DFT results

With DFT (PBEsol), we obtain for Sn2Si3C4Ge (space group Imm2) (remark: without LO-TO splitting) a highest optical phonon frequency at Γ of 748 cm-1.
Calculations on hafnium incorporated on the copper sublattice (Hf_Cu) in stannite Cu2HgGeS4 (space group I-42m) (1 in every 8 substituted) with DFT (PBEsol) yield a calculated HOMO-LUMO gap of 0.000 eV.
Calculations on neutral nitrogen on the carbon site (N_C) in Hf2ZrC2N (space group P-3m1) (relative to the pure elements, supercell of 24 atoms) with mBEEF (remark: doubtful: it includes the strain energy of another functional's geometry) yield a ΔE_f of -1.70 eV.
Calculations on Sc4SbS2 (space group Cmcm) with DFT (r2SCAN) yield a volume per atom of 20.4 A^3/atom.
With DFT (PBEsol), we obtain for KBaSb(11-20) surface (space group P63/mmc) (film thickness 6.0 Å) a CBM depth below vacuum of 2.31 eV.
With DFT (PBEsol), we obtain for the (001) surface of CrSbSe (space group P213) (6.3 Å film) a maximum local spin moment of 2.930 Bohr magnetons.
With DFT (r2SCAN), we obtain for La2Pd2Ge (space group P4/mbm) a lattice parameter a of 7.646 Å, a lattice parameter c of 4.017 Å, a ρ of 7.966 g/cc, a mean NN distance of 2.846 Å and a shortest interatomic distance d_min of 2.742 Å.
Calculations on Ni3Fe (space group P4/nmm) with DFT (PBEsol) yield a magnetic moment of 1.05 μ_B/atom. Measurements on Ni3Fe (Cu3Au type, Pm-3m) find a saturation moment per atom of 1.2 μB (0 K, ordered state).